[r2SCAN with HSE06 band edges] ferroelectric orthorhombic ZrO2, point defect Pt(Zr) (remark: spin-orbit coupling matters here, and is left out; less sure for a partly filled d or f shell; the carriers may be the host's own; a charge may not be stable; the host's gap may be too narrow): trap level E_t − E_v (2+/+) = 0.66 eV, trap depth E_c − E_t (2+/+) = 4.84 eV
[ωB97M-V//ωB97X-D3(BJ)] gaseous PH(OEt), name: ethoxohydridophosphorus (remark: not checked against measurements): AIE = 7.60 eV
[rev-vdW-DF2] the reaction Ti(CH2)(CH3)Cp2* → Ti(CH3)Cp2* + CH2* on Si-terminated C54-TiSi2(111): length of the breaking Ti-C bond in the transition state = 3.11 Å, TS imaginary mode frequency with a frozen slab (absolute value) = 56 cm-1, net adsorbate charge at the transition state from Bader analysis = -0.71 e, ZPE difference between transition state and initial state = -0.02 eV
[ωB97X-D3(BJ)] gas-phase reaction Mo(CO)5 + SiF(OH)(OSiH3)2 → MoH(OSiF(OSiH3)2)(CO)5, second reactant: a molecular model of a silanol beside a fluoride; surface modeled: silica: net charge on the Mo atom in reactant 1 by Hirshfeld partitioning = 0.27 e, length of the hydrogen–oxygen bond that reacts in the second reactant = 0.96 Å, Mayer bond index for the H-O bond that reacts in the second reactant = 0.93